Computed values

At the HSE06 (partly with r2SCAN force constants) + T-matrix and Boltzmann transport level, Sb substituting for Si (Sb$_{\mathrm{Si}}$) in β-Si$_3$N$_4$ (charge state -1, off-site Sb (interstitial–vacancy-like), free-carrier scattering neglected, directionally averaged) (remark: the same calculation in r2SCAN missed its lab check on dopants that give free carriers; the defect's scattering is probably a little low; this method makes the pure crystal's conductivity far too high) shows a κ$_{lat}$(300 K) at a defect concentration of 1×10¹⁷ cm⁻³ of 203 W/m·K, a phonon thermal conductivity at room temperature and a defect density of 1 × 10¹⁸ cm⁻³ of 194 W/m·K, a κ$_{lat}$(300 K) at a defect concentration of 1×10¹⁹ cm⁻³ of 149 W/m·K and a lattice thermal conductivity at room temperature for a defect concentration of 1 × 10²⁰ cm⁻³ of 64.0 W/m·K.